First-principles data

Formula	Space group	Functional	Average DOS within approximately ±0.2 eV of the Fermi level [states/eV per atom]
CaMgZn2Al	I-4m2, #119	r²SCAN+D4	0.459